DFT results

According to PBEsol+DMFT, InCrHf2 (space group P4/mmm) (+0.8% [100] uniaxial strain) has a largest local d moment surviving at long times in the paramagnet of 0.350 μB, a largest instantaneous d-shell magnetic moment of 1.881 μB and a quasiparticle mass renormalization of 1.216.

According to PBEsol+DMFT, Bi4PtPd3Sc4 (space group P-43m) (in the Gd4Pd3PtBi4 lattice) has a largest local d moment surviving at long times in the paramagnet of 0.021 μB and a largest instantaneous d-shell magnetic moment of 0.695 μB.

According to PBEsol+DMFT, Sr2NiAl2Ga (space group P-6m2) has a largest local d moment surviving at long times in the paramagnet of 0.060 μB, a largest instantaneous d-shell magnetic moment of 0.951 μB and a quasiparticle mass renormalization of 1.091.

At the PBEsol+DMFT level, nickel monotelluride (NiTe) (space group R-3m) (+1% [1-100] uniaxial strain) shows a largest local d moment surviving at long times in the paramagnet of 0.069 μB, a largest instantaneous d-shell magnetic moment of 1.008 μB and a quasiparticle mass renormalization of 1.324.

According to PBEsol+DMFT, ZnV6Sb (space group Pm-3) has a largest local d moment surviving at long times in the paramagnet of 0.459 μB, a largest instantaneous d-shell magnetic moment of 1.961 μB and a quasiparticle mass renormalization of 1.432.

According to PBEsol+DMFT, Ta3Co2Cu (space group P-3m1) has a largest local d moment surviving at long times in the paramagnet of 0.153 μB, a largest instantaneous d-shell magnetic moment of 1.458 μB and a quasiparticle mass renormalization of 1.174.

At the PBEsol+DMFT level, PtNiO4 (space group C2/m) shows a largest local d moment surviving at long times in the paramagnet of 0.068 μB and a largest instantaneous d-shell magnetic moment of 1.218 μB.

At the PBEsol+DMFT level, ZrVSn (space group I4/mmm) shows a largest local d moment surviving at long times in the paramagnet of 0.451 μB, a largest instantaneous d-shell magnetic moment of 1.992 μB and a quasiparticle mass renormalization of 1.344.